First-principles data

scalar-relativistic ωB97M-V gives a free pair of neutral calcium and titanium atoms (for the lowest-energy unrestricted determinant found) (remark: unlike r2SCAN's) a net number of unpaired electrons at 0.9 Å of 2 and a net number of unpaired electrons at 1.8 Å of 0.00. scalar-relativistic Hartree-Fock gives a free pair of neutral potassium and barium atoms (for the lowest-energy unrestricted determinant found) (remark: unlike r2SCAN's) a net number of unpaired electrons at 0.3 Å of 3, a net number of unpaired electrons at 1 Å of 5 and a net number of unpaired electrons at 1.2 Å of 5. scalar-relativistic r2SCAN predicts that an isolated pair of neutral Br and Pb atoms (lowest electronic state found, spin-unrestricted) has a net number of unpaired electrons at 0.35 Å of 1, a net number of unpaired electrons at 0.4 Å of 3, a net number of unpaired electrons at 0.45 Å of 3, a net number of unpaired electrons at 0.5 Å of 3, a net number of unpaired electrons at 0.6 Å of 3 and a net number of unpaired electrons at 0.7 Å of 3. scalar-relativistic r2SCAN gives a free pair of neutral hydrogen and zirconium atoms (for the lowest-energy unrestricted determinant found) (remark: spin-contaminated, so the true ground state's may differ) a net number of unpaired electrons at 0.8 Å of 1, a net number of unpaired electrons at 0.9 Å of 1, a net number of unpaired electrons at 1 Å of 1 and a net number of unpaired electrons at 1.1 Å of 1. scalar-relativistic r2SCAN gives a free pair of neutral magnesium and osmium atoms (for the lowest-energy unrestricted determinant found) a net number of unpaired electrons at 1.5 Å of 2, a net number of unpaired electrons at 1.6 Å of 2, a net number of unpaired electrons at 1.8 Å of 2, a net number of unpaired electrons at 2 Å of 4, a net number of unpaired electrons at 2.2 Å of 4 and a net number of unpaired electrons at 2.4 Å of 4. scalar-relativistic r2SCAN predicts that a free pair of neutral lanthanum and hafnium atoms (for the lowest-energy unrestricted determinant found) has a net number of unpaired electrons at 0.4 Å of 1, a net number of unpaired electrons at 0.45 Å of 1, a net number of unpaired electrons at 0.5 Å of 1, a net number of unpaired electrons at 0.6 Å of 1, a net number of unpaired electrons at 0.9 Å of 1 and a net number of unpaired electrons at 1 Å of 1. scalar-relativistic r2SCAN predicts that an isolated pair of neutral Al and Rh atoms (lowest electronic state found, spin-unrestricted) has a net number of unpaired electrons at 0.5 Å of 2, a net number of unpaired electrons at 0.6 Å of 2, a net number of unpaired electrons at 0.7 Å of 2, a net number of unpaired electrons at 0.8 Å of 2, a net number of unpaired electrons at 0.9 Å of 2 and a net number of unpaired electrons at 1 Å of 2. scalar-relativistic r2SCAN gives an isolated pair of neutral Kr and Zr atoms (lowest electronic state found, spin-unrestricted) a net number of unpaired electrons at 0.7 Å of 0.00, a net number of unpaired electrons at 0.8 Å of 0.00, a net number of unpaired electrons at 0.9 Å of 0.00, a net number of unpaired electrons at 1 Å of 0.00, a net number of unpaired electrons at 1.1 Å of 0.00 and a net number of unpaired electrons at 1.2 Å of 2. scalar-relativistic r2SCAN predicts that an isolated pair of neutral Ga and Cd atoms (lowest electronic state found, spin-unrestricted) has a net number of unpaired electrons at 1.3 Å of 3, a net number of unpaired electrons at 1.4 Å of 3, a net number of unpaired electrons at 1.5 Å of 1, a net number of unpaired electrons at 1.6 Å of 1, a net number of unpaired electrons at 1.8 Å of 1 and a net number of unpaired electrons at 2 Å of 1. scalar-relativistic r2SCAN predicts that an isolated pair of neutral Si and Sr atoms (lowest electronic state found, spin-unrestricted) (remark: spin-contaminated, so the true ground state's may differ) has a net number of unpaired electrons at 2.4 Å of 2 and a net number of unpaired electrons at 2.6 Å of 2. scalar-relativistic PBE0 predicts that a free pair of neutral titanium and gallium atoms (for the lowest-energy unrestricted determinant found) (remark: unlike r2SCAN's) has a net number of unpaired electrons at 0.45 Å of 1 and a net number of unpaired electrons at 1.1 Å of 3. scalar-relativistic CCSD(T) gives an isolated pair of neutral V and Zr atoms (lowest electronic state found, spin-unrestricted) (remark: unlike r2SCAN's) a net number of unpaired electrons at 1.6 Å of 3.